First-principles data

body-centered cubic Au, zirconium substitutional, 1 in 32 by r2SCAN (remark: doubtful) => substitutional energy -1.82 eV